Calculated properties

## P at the Σ13 (510)[001] symmetric tilt grain boundary in bcc Mo, substituting on the most compressed Mo site, one solute atom per 0.76 nm²
DFT (r2SCAN) results
remark: this method missed its lab check
segregation energy from substitutional solution in bulk molybdenum (negative when the solute is bound): -1.12 eV

## gaseous WO(OMe), name: methoxooxotungsten
CCSD(T)//ωB97X-D3(BJ) results
remark: not checked against measurements
IE_v: 8.46 eV
vertical EA: 1.35 eV

## dissociative electron ionisation of an isolated TaO(NH2)3 molecule into Ta(NH2)3⁺, atomic oxygen and 2 outgoing electrons
CCSD(T)//ωB97X-D3(BJ) results
remark: not checked against measurements
0 K thermochemical threshold energy: 14.07 eV

## cubic elemental rhodium (Rh) (space group Fm-3m), free-standing (111) nanofilm (thickness 1.1 nm), slab of 5 atomic layers, ordered Cl adlayer (8 atoms/nm²) on the top surface, 300 K, transport along [1-21]
DFT (r2SCAN) results
remark: not checked against measurements; the adsorbed atoms are so close that they probably repel and overlap; for the clean film: magnetic here, unlike the bulk, perhaps spuriously; for the clean film: functionals differ widely on its moments
fraction of the adsorbate-free film's ballistic conductance along the same lattice direction: 0.887

## an adlayer of CH3 on Ru(0001), 1.02 nm² cell
optB88-vdW//rev-vdW-DF2 results
remark: at best metastable in rev-vdW-DF2; a forced packing, past saturation
average adsorption energy per adsorbate at a coverage of 12.8 nm⁻² (negative if bound): -1.25 eV

## monoclinic hafnium(IV) oxide (space group P21/c), N in an interstitial position neighboring a Ti atom occupying a Hf lattice site, ground-state configuration in each charge state
DFT (r2SCAN) results
remark: not checked against measurements
transition level ε(+/-) measured from the VBM: 1.88 eV
pressure coefficient of the energy separation from the VBM up to the (+1/-1) level: 25 meV/GPa
shift per unit pressure of the (+1/-1) trap depth measured from the conduction band edge, E_C − E_T: -20 meV/GPa

## an isolated pair of neutral Sn and Ta atoms, lowest electronic state found, the interaction energy over the bare nuclei's repulsion
scalar-relativistic r2SCAN results
remark: not checked against measurements; lacks spin-orbit coupling, which matters here
screening function at r = 1.1 Å: 0.00376
screening function at r = 1.2 Å: 0.00269
screening function at r = 1.3 Å: 0.00191
screening function at r = 1.4 Å: 0.00135
screening function at r = 1.5 Å: 0.000950
screening function at r = 1.6 Å: 0.000660

## indium monoarsenide (InAs), H atom occupying an As lattice site, defect charge +2, off-center H resembling an interstitial next to a vacancy, scattering by free carriers excluded, 1e20 defects per cm³
PBEsol (partly with r2SCAN force constants) + T-matrix and Boltzmann transport results
remark: the same calculation in r2SCAN missed its lab check on dopants that give free carriers; the defect's scattering is probably a little low; the host's gap nearly or wholly closes in this functional
relative reduction in κ_ph (300 K): 65 %
defect contribution to the thermal resistivity at 300 K: 88 m K/kW

## the Σ3 (22-1)/(001)[1-10] asymmetric tilt grain boundary in bcc Nb
DFT (r2SCAN) results
remark: this method missed its lab check
excess energy of the grain boundary per unit area: 0.744 J/m²
excess volume per unit area: 0.09 angstrom

## gaseous Si(O)Me, name: methyloxosilicon
binary-encounter-Bethe (BEB) theory on Hartree-Fock orbitals with an ωB97M-V threshold results
remark: not checked against measurements
peak electron-impact total ionization cross section (TICS): 7.27 Å²
position of the maximum in the electron ionisation cross-section: 76 eV

## amorphous TiO2 with 4.1×10¹⁴ OH/cm², reaction [C6H5N]H* + Ru(EtCp)2 → [C6H5N]Ru(EtCp)* + EtCpH (Ru(EtCp)2 = bis(ethylcyclopentadienyl)ruthenium) at a full inhibitor layer of aniline (bound by aniline + OH* → C6H6N* + H2O; 2.7 per nm²), less one molecule per cell,, slab cell with a surface area of 1.46 nm²
rev-vdW-DF2//r2SCAN+rVV10 results
remark: not checked against measurements; an unconfirmed saddle; one patch of a glass that a learned potential made
apparent activation energy relative to the separated reactants: 1.34 eV
E_TS − E_IS, with the adsorbed state as initial state (IS): 2.35 eV

## gaseous SiH3(GeH3)
PBE0-D3(BJ) results
electric dipole moment: 0.09 D
ε_HOMO: -8.28 eV
calculated HOMO-LUMO energy gap: 7.96 eV
ZPE: 124.5 kJ/mol
standard molar entropy at 298 K: 292 J/(mol K)
harmonic wavenumber of the most intense infrared absorption: 784 cm⁻¹

## aqueous cleavage of the Al-O bond of Al(OH)2(H2O)-OSi(OH)3 (a cluster model of a silicate of Al) by HF2⁻ with NH4⁺, 1 M pre-complexed etchant, +3 explicit H2O, new metal-ligand bond forms first
ωB97M-V/SMD//B3LYP-D4 results
remark: this method missed its lab check; the metal has fewer neighbors than in many solids, so may react far more easily than its film; the metal may hold too few waters; ωB97M-V's barriers on metals are below measured ones; forms with a further bridge, which can be much lower, were left out
ΔG‡ component at 25 °C from the electronic energy in vacuum: 113.1 kJ/mol
implicit-solvent correction to the activation free energy at 25 °C: -55.2 kJ/mol
zero-point component ΔE_ZPE of the Gibbs activation energy at 25 °C: -6.8 kJ/mol
thermal enthalpy term in the activation free energy at 25 °C: -5.4 kJ/mol
entropic contribution (−TΔS‡) to the Gibbs free energy of activation at 25 °C: 11.9 kJ/mol

## an adatom of Se on free-standing monolayer GeSe (puckered)
rev-vdW-DF2 results
remark: not checked against measurements
binding energy of the free neutral atom to the sheet (positive if bound): 2.20 eV

## a free-standing (010) film of 12 cation layers cut from monoclinic (P21/c) Hf0.5Zr0.5O2, Hf and Zr in alternate planes, bare
r2SCAN+rVV10 results
remark: this method missed its lab check
interlayer relaxation between cation layers 1 and 2 relative to the bulk (numbered from the surface with the higher vacuum level): -8.0 %
interlayer relaxation between cation layers 2 and 3 relative to the bulk (numbered from the surface with the higher vacuum level): 1.7 %
interlayer relaxation between cation layers 3 and 4 relative to the bulk (numbered from the surface with the higher vacuum level): -0.4 %
interlayer relaxation between cation layers 4 and 5 relative to the bulk (numbered from the surface with the higher vacuum level): 0.2 %
interlayer relaxation between cation layers 5 and 6 relative to the bulk (numbered from the surface with the higher vacuum level): 0.0 %
interlayer relaxation between cation layers 6 and 7 relative to the bulk (numbered from the surface with the higher vacuum level): 0.1 %

## 4-layer stack of BN in Ab Bc Cb Ba stacking, stacking listed bottom to top, anions in uppercase
r2SCAN+rVV10 results
interlayer spacing between layers 1 and 2 from the bottom (nearest atomic planes): 3.278 angstrom
interlayer spacing between layers 2 and 3 from the bottom (nearest atomic planes): 3.276 angstrom
interlayer spacing between layers 3 and 4 from the bottom (nearest atomic planes): 3.275 angstrom

## interstitially incorporated Cu in amorphous Ta3N5, total charge +2, sample mean over the set of cells
DD-PBE0 on r2SCAN geometries results
remark: not checked against measurements; a learned potential made the glass; charge or spin leaves the guest in some cells
diffusion barrier for 10 Å of travel starting at the global-minimum site: 1.97 eV

## oxygen vacancy in amorphous In–Ga–O (In:Ga = 2:1), structure 2, 180 atoms per cell
DFT (r2SCAN) results
remark: a learned potential made the glass; not checked against measurements
mean energy over all O sites relative to the most stable form found, charge +2, each only locally relaxed: 1.37 eV
width (σ) of the energy distribution over all O sites, q = +2, each only locally relaxed: 0.66 eV

## gas-phase dissociation Te(tBu)2⁻ (in loosely held pieces) → Te(tBu) + tBu⁻
ωB97M-V//ωB97X-D3(BJ) results
remark: not checked against measurements
dissociation energy D_0: 2.13 eV

## amorphous Ta2O5 with 4.7×10¹⁴ OH/cm², reaction O-H* + Ru(EtCp)2 → O-Ru(EtCp)* + EtCpH (Ru(EtCp)2 = bis(ethylcyclopentadienyl)ruthenium) at a full inhibitor layer of (dimethylamino)trimethylsilane (bound by SiMe3(NMe2) + H* → SiC3H9* + C2H7N; 3.9 per nm²), less one molecule per cell,, at a gas pressure of 10 Pa, in a 1.27 nm² simulation cell
transition-state theory on optB88-vdW//r2SCAN+rVV10 results
remark: not checked against measurements; crowded by its periodic images; one patch of a glass that a learned potential made; the slab has a lower form; with estimated vibrations
Arrhenius activation energy at 250 °C, relative to the adsorbed state: 2.46 eV
log10(k/s⁻¹) from the adsorbed state at 250 °C: -11.7

## gas-phase reaction In(OtBu) → In + OtBu
PBE0-D3(BJ) results
remark: not checked against measurements; spin-orbit coupling is treated only roughly
bond dissociation enthalpy at 298 K: 325.5 kJ/mol
entropy change of the reaction at 298 K and 1 bar: 115 J/(mol K)

## bare W(110), reaction [C6H13S]* + Mo(CO)6 → [C6H13S]Mo(CO)5* + CO at a full inhibitor layer of hexanethiol (bound by HexSH → C6H13S* + ½ H2; 6.1 per nm²), less one molecule per cell,, 1.48 nm² cell
r2SCAN+rVV10 results
remark: not checked against measurements; a lower path may exist; from a constrained structure, not a true saddle; the reference layer relaxed to a lower form; the top may be a constrained point on the way into the layer
apparent activation energy relative to the separated reactants: 2.62 eV

## (Al, F) co-doped rutile TiO2 with 1 Al replacing Ti and 1 F replacing O in 8 formula units, (110) layer lattice-matched by strain to SnO2, lowest in energy of the arrangements tried, space group P1, parent rutile cell axes with a ≤ b
DFT-PBEsol results
remark: not checked against measurements; the cell is polar, so this may be a frozen ferroelectric's response; undoped rutile TiO2 comes out much too soft; includes local shifts around the defects
ionic polarization calculated from formal charges: 19.5 μC/cm2

## amorphous Ga2O3, Ga atom (with a share of the trapped electrons; neighbours O at 1.87, 1.90 and 1.93 Å; nearest metal Ga at 2.46 Å; 1.66 Å from the defect) at an O vacancy (charge 0; the missing O was bonded to 3 Ga; nearest metals Ga at 1.7 Å, Ga at 1.9 Å, Ga at 3.1 Å, Ga at 3.2 Å and Ga at 3.7 Å)
HSE06 ΔSCF on r2SCAN geometries results
remark: not checked against measurements; a learned potential made the glass; includes a lasting rearrangement of the glass
ΔE_B(Ga 2p) with respect to the pristine-film Ga average: -0.54 eV

## F-substituted m-ZrO2(-111), initially bare, with 1.5 O per nm² removed and 2 F added for each, reaction O(surface) + F2(g) → 2 F(surface) + 1/2 O2(g), A = 1.33 nm² per surface cell
rev-vdW-DF2//r2SCAN+rVV10 results
remark: not checked against measurements
mean energy of reaction for building up this coverage from zero: -5.29 eV

## hcp Ru(0001) / melt-quenched Ti2ON (thickness ≈ 10 Å) / hcp Ru(0001) trilayer, lowest-energy of 3 small samples, layers listed bottom to top, close-packed rows parallel
PBEsol + Landauer transport results
remark: the same calculation in r2SCAN missed its lab check on sharp joins of pure metals; a learned potential made the glass; the film is partly ordered; its magnetic state is unsure
RA product: 5.59 fΩ m²
1 − T̄ (T̄ = mean electron transmission probability): 90.4 %
areal Landauer conductance: 0.1616 ×10¹⁵ S/m²

## anatase cell of 8 TiO2 units with 1 of its titanium atoms replaced by hafnium, (101) film, 0% epitaxial strain, P-42m phase, ideal anatase axes
PBEsol on r2SCAN+rVV10 geometries results
remark: not checked against measurements
avg. Ti Born effective charge (BEC, aa component): 6.47 e
mean Born charge of titanium in the b direction: 6.47 e
average Born effective charge of Ti along the c axis: 5.55 e
avg. Hf Born effective charge (BEC, aa component): 5.80 e
mean Born charge of hafnium in the b direction: 5.80 e
average Born effective charge of Hf along the c axis: 5.75 e

## clean TiN(100) versus NH2/NH-terminated amorphous Si3N4 (4.3 and 4.3 nm⁻², respectively), initial uptake of bis(ethylcyclopentadienyl)ruthenium after the inhibitor 1,3-dimethylimidazol-2-ylidene (100 Pa; a layer with a one-molecule gap in each cell wherever it stays), precursor supplied at 10 Pa
transition-state theory on rev-vdW-DF2//r2SCAN+rVV10 (no better than guessing on published processes) results
remark: this method missed its lab check on sticking probabilities; first steps on ideal surfaces, not a film's selectivity; one patch of a glass that a learned potential made; the slab has a lower form; this approach missed its lab check on selectivity; uptake on Si3N4 is rough; uptake on TiN(100) is rough
log10 of the uptake rate on TiN(100) over that on Si3N4 at 250 °C: 6.1
log10 of the uptake rate on TiN(100) over that on Si3N4 at 350 °C: 5.2

## pristine β-Si3N4(0001), surface Si atom (bonded to 3 N, and to Cl of the adsorbate; 0.3 Å below the adsorbate-free surface's top heavy atom; one of 3 alike) beside reacted AlCl3 (split into Al (on N) and 3 × Cl (on Si)), θ = 0.67 nm⁻²
r2SCAN on r2SCAN+rVV10 geometries results
remark: the surface is metastable, as it has a lower form; other products may be lower
Bader charge on Si in the ground state: 3.02 e
q_Bader(Si) with the core hole (hole charge included): 2.81 e

## polar orthorhombic HfO2 (space group 29) with cation-site Gd at 6.25% and compensating O vacancies on 1.56% of the O sublattice, (111) film, in-plane biaxial strain -1%, a single quasi-random Hf30Gd2O63 configuration
r2SCAN+rVV10 results
remark: not checked against measurements
a-axis length: 5.223 angstrom
unit-cell parameter b: 5.020 angstrom
unit-cell edge c: 5.068 angstrom

## gaseous BiPh2, name: diphenylbismuth
ωB97M-V without VV10//ωB97X-D3(BJ) results
remark: not checked against measurements
mean static electronic polarizability volume α′: 28.8 Å³

## hydrolytic cleavage of the Si–N bond of Si(NH2)2-NH in the cyclic silicon nitride cluster Si(NH2)2NH(SiH2NH)2 by aqueous acid (H3O⁺), associative attack at 1 molar etchant, with 3 more water molecules included explicitly
LC-ωPBE-D3(BJ)/SMD//B3LYP-D4 results
remark: this method missed its lab check; the change with temperature is unreliable; probably overstates the barrier, as another protonated group would leave first; another path, with a much lower barrier, may be taken instead; ωB97M-V's Si-N barriers are far below those from measured etch rates
lg(k/s⁻¹) per bond from Eyring theory at 80 °C and c(etchant) = 1 mol/L: 3.1
lg(k/s⁻¹) per bond from Eyring theory at 160 °C and c(etchant) = 1 mol/L: 4.6